compound & symmetry & system & theory & remark & result \\
\hline
monoclinic InGaAl2B2Sb6 & C2, no. 5 & - & DFT-PBEsol & - & shear modulus (Hill average) 31.51 GPa; Young's modulus (Hill average) 80.65 GPa; highest zone-centre vibration of the computed cell 485.2 cm⁻¹; energy of mixing from InAlBSb3 and GaAlBSb3 in the Imm2 structure 3.732 meV/atom; Poisson's ratio (Hill average) 0.280; Vickers hardness (empirical estimate) 4.757 GPa \\
orthorhombic Zr2ZnSi(010) & Amm2, no. 38 & film thickness 3.8 Å & DFT-HSE06 & - & work function 3.7 eV \\
cubic HfPdZn2(110) & F-43m, no. 216 & film thickness 8.9 Å & DFT-PBEsol & - & density of states within about 0.2 eV of the Fermi level 0.651 states/eV per atom \\
monoclinic aluminum niobate & C2/m, no. 12 & Hf replacing Al, on 1 of 6 sublattice sites & r2SCAN+rVV10 & - & net spin moment of the cell 1 μB; largest spin moment on one atom 0.316 μB \\
triclinic In4Hf2SnO12 & P1, no. 1 & - & MVS & - & onset of strong absorption (10 per μm) 4.637 eV; reflectance at 589 nm 11.49 %; refractive index at 589 nm 2.026; extinction coefficient at 589 nm 0.000; refractive index at 193 nm 2.327; extinction coefficient at 193 nm 0.590 \\
rhombohedral Ga3AlN2P2 & R3m, no. 160 & - & PET-OMat-S (machine-learned potential) & - & elastic constant C44 54.78 GPa; Poisson's ratio (Hill average) 0.259; Vickers hardness (empirical estimate) 8.591 GPa \\
trigonal AuInBi & P3m1, no. 156 & - & DFT-r2SCAN & - & calculated band gap 0.0 eV \\
orthorhombic Ba3Al4 & Immm, no. 71 & - & DFT-PBEsol & - & lattice constant a 4.565 Å; lattice constant b 5.083 Å; lattice constant c 20.36 Å; density 3.655 g/cm³; mean distance to the nearest neighbour 3.031 Å; shortest distance between two atoms 2.631 Å \\
triclinic bismuth dioxide (BiO2) & P-1, no. 2 & Ir replacing Bi (6-fold site), on 1 of 12 sublattice sites & DFT-r2SCAN & - & lattice constant a 5.119 Å; lattice constant b 5.562 Å; lattice constant c 6.657 Å; mean distance from the doped site to its 6 nearest neighbours 1.964 Å; change in volume per atom -2.047 % \\
monoclinic RbAuSeS2(001) & C2/c, no. 15 & film thickness 13.7 Å & PET-MAD-S 1.6+D3(BJ) (machine-learned potential) & - & surface energy 0.2 J/m2 \\
monoclinic Ga3Al2N4P & Cm, no. 8 & neutral Al-on-Ga antisite defect (site 1 of 3), 30-atom cell, chemical potentials of the pure elements & DFT (LDA) & doubtful: it includes the strain energy of another functional's geometry & formation energy -1.5 eV \\
tetragonal Sr3Co2O4Cl2(101) & I4/mmm, no. 139 & film thickness 3.8 Å & DFT-r2SCAN & - & density of states within about 0.2 eV of the Fermi level 0.265 states/eV per atom; spin polarisation near the Fermi level -100 %; largest spin moment on one atom 2.418 μB \\